## P63mc AlN containing 3.0×10²¹ cm⁻³ of Se_N substitutional defects (6.25% of N sites), periodically repeated neutral dopants, lattice constants fixed at the undoped r2SCAN values, no SOC
TASK on r2SCAN geometries results
remark: not checked against measurements; the structure may be peculiar to so small a cell
dopant-induced VB edge shift (host-core reference): 0.058 eV
Bloch character retained by the valence band edge: 89 %
percentage contribution of selenium to the valence band maximum (VBM): 11 %
valence band edge spin splitting (minority minus majority): 0.027 eV

## bilayer of BiTeBr (Te-Bi-Br from the bottom) on BiTeBr (Br-Bi-Te from the bottom) sliding from AcB CbA to AcB AcB stacking, anion positions in capital letters, lowest atomic plane first
rev-vdW-DF2 results
remark: not checked against measurements; sensitive to the choice of valence shells
interlayer binding energy (in AcB AcB stacking): 17.53 meV/Å²
sliding barrier (out of AcB AcB stacking): 36.76 meV per unit cell
sliding barrier per area (out of AcB AcB stacking): 2.318 meV/Å²
sliding barrier (out of AcB CbA stacking): 14.34 meV per unit cell
peak interlayer shear stress (out of AcB AcB stacking): 454 MPa

## hafnium zirconate (HfZrO4) (space group P2_1), cadmium replacing zirconium (CdZr), alloy with ordered site occupancies
r²SCAN results
remark: this charge state isn't settled
Bader charge on Cd for defect charge state q = +1: 1.40 e

## oxygen-vacancy–chlorine complex near the interface of a-SiO2-capped β-Ga2O3(-201), site 1.0 Å deep in the β-Ga2O3 layer from interface 1
HSE06 results
remark: one site in one model; not checked against measurements
detachment energy of chlorine as a free atom, with the charge state staying at +1: 4.10 eV
detachment energy of chlorine as a free atom, with the charge state staying at 0: 2.23 eV
binding energy (positive if bound) relative to a free Cl atom (Fermi level at the VBM of β-Ga2O3): 1.46 eV
binding energy (positive if bound) relative to a free Cl atom (Fermi level at mid-gap of β-Ga2O3): 3.56 eV
binding energy (positive if bound) relative to a free Cl atom (Fermi level at the CBM of β-Ga2O3): 2.23 eV

## normal Si-Si bond near the interface between SiO2 and Si0.75Ge0.25(001) strained to the Si lattice constant, 1.5 Å into the Si0.75Ge0.25 from interface 1, total charge 0, reaction: Si-Si + H2O → Si-OH + H-Si
r²SCAN results
remark: one path at one site in one model; a route with other bond changes is lower; HSE06 and r2SCAN have different tops; not checked against measurements
energy barrier from the initial state to the transition state: 3.28 eV
reverse barrier: 3.31 eV

## indium gallium zinc oxide (InGaZnO4) (space group P2/m), aluminum replacing zinc adjacent to a vacancy on the gallium sublattice (AlZn–VGa), ordered cation arrangement, net magnetization 1 μB (q = +1), 0 μB (q = 0)
DD-r2SCAN results
remark: one charge is never the lowest (negative U); such values missed their lab check
structural relaxation energy of the q = +1 state from the atomic positions of the q = 0 state: 1.50 eV
Huang-Rhys parameter for charge state +1, from the relaxed geometry of charge state 0: 45
ħω_eff, charge state q = +1, along the +1/0 configuration coordinate: 30 meV
structural relaxation energy of the q = 0 state from the atomic positions of the q = +1 state: 1.61 eV
Huang-Rhys parameter for charge state 0, from the relaxed geometry of charge state +1: 48
ħω_eff, charge state q = 0, along the +1/0 configuration coordinate: 30 meV

## W on Ga's site with added H near the interface of amorphous Al2O3 on amorphous InGa3Zn2O8, 6.4 Å into the amorphous InGa3Zn2O8 from interface 1
TASK results
remark: one site in one model; shallow levels aren't counted; includes a wider rearrangement of the stack
thermodynamically stable charge state with E_F at the valence band maximum of amorphous InGa3Zn2O8: 4 e
stable charge state at the CBM of amorphous InGa3Zn2O8: 3 e

## rhombohedral Bi2Te3 (space group R-3m), Ti on Bi's site
HSE06 results
closest titanium–tellurium distance, charge state +1: 2.77 Å
magnitude of the Ti displacement from its lattice site for defect charge +1: 0.26 Å
closest titanium–tellurium distance, charge state 0: 2.86 Å
magnitude of the Ti displacement from its lattice site for defect charge 0: 0.25 Å

## bixbyite In2O3 (space group Ia-3), Hf on In's site next to a vacancy of O, on the In site with 6 O neighbours at a mean 2.19 Å, net spin 0 μB at charge +3 and 1 μB at charge +2
HSE06 results
remark: the pair isn't bound at some charges; from an extrapolated curve; such values missed their lab check
structural relaxation energy of the q = +2 state from the atomic positions of the q = +3 state: 0.55 eV
Huang-Rhys parameter for charge state +2, from the relaxed geometry of charge state +3: 25

## rhombohedral lanthanum aluminum oxide (space group R-3c), nitrogen replacing oxygen adjacent to a vacancy on the lanthanum sublattice (NO–VLa), q = +1, point group C1
r²SCAN results
mean N–O distance (defect N to 2 O neighbours): 1.387 Å
total magnetic moment (spin contribution): 1 μ_B

## β-Ga2O3 (C2/m) with 5.56% Se occupancy of the O sublattice (N_Se = 3.2×10²¹ cm⁻³), dopants neutral and periodically arranged, site beside 3 Ga, 1 of which tetrahedral, cell fixed at undoped r2SCAN, no SOC
r²SCAN results
remark: not checked against measurements
no. of free carriers per dopant (host conduction or valence band): 0.00

## N2H4 adsorbate on the Ti-terminated face of bare TiN(111), associative (non-dissociative) adsorption at 1.08 nm⁻²
r2SCAN+rVV10 results
remark: the slab's magnetism is unchecked; the slab's magnetism is probably much exaggerated; at best metastable, as a reacted form is lower in r2SCAN+rVV10
total Bader charge summed over the adsorbate atoms, net of nuclear charge: -0.20 e
work function change upon adsorption: -1.08 eV
adsorbate spin magnetic moment from Hirshfeld partitioning (absolute value): 0.04 μ_B

## beta-gallia (space group C2/m), beryllium replacing gallium (BeGa), charge +1, spin 1, on the Ga site with 4 O at a mean 1.84 Å, about C1 symmetry, nucleus: Ga with 6 O at 1.92 to 2.15 Å, 2.15 Å from the atom with the most spin, mean of 2 alike
HSE06 results
remark: a lower, rearranged state exists; the isotropic part lacks core polarization
isotropic hyperfine parameter a(⁶⁹Ga): -19.1 MHz
Ga-69 dipolar hyperfine constant A_dip (A∥ = A_iso + 2A_dip): -0.24 MHz

## reaction SiH4* + F* → SiH3* + HF* on Ru(0001) precovered with 11.8 F per nm², surface cell area 1.02 nm²
optB88-vdW//rev-vdW-DF2 results
remark: the same calculation in rev-vdW-DF2 missed its lab check on clean surfaces' barriers; an adsorbed state may be short-lived; the barrier may be too high, as the path starts above the reactants' lowest state; only an estimate, as no saddle converged
reverse activation barrier from the separately adsorbed products: 2.66 eV

## gas-phase reaction TaBr5 + H2O2 → Ta(OOH)Br4 + HBr
transition-state theory with Eckart tunneling on PBE0-D3(BJ)//ωB97X-D3(BJ) results
remark: the same calculation in ωB97M-V missed its lab check on rates
log₁₀ of the rate coefficient in cm³ molecule⁻¹ s⁻¹ at 100 °C in the high-pressure limit: -16.2
log₁₀ of the rate coefficient in cm³ molecule⁻¹ s⁻¹ at 200 °C in the high-pressure limit: -15.8
log₁₀ of the rate coefficient in cm³ molecule⁻¹ s⁻¹ at 300 °C in the high-pressure limit: -15.4
log₁₀ of the rate coefficient in cm³ molecule⁻¹ s⁻¹ at 400 °C in the high-pressure limit: -15.2

## hydroxylated monoclinic HfO2(-111), with 2.3 terminal OH and 2.3 bridging OH per nm², band of the Hf-O stretch of OH bonded to Hf (mixed with the torsion of OH bonded to Hf; one mode per cell) at the reacting site before the step O-H* + AlMe3 → O-AlMe2* + CH4, 1.3 nm² cell
r2SCAN+rVV10 results
average length of the stretching bonds: 2.037 Å
Cartesian interatomic force constant along the bond: 12.6 eV/Å²
assigned motion's contribution to the vibrational band: 75 %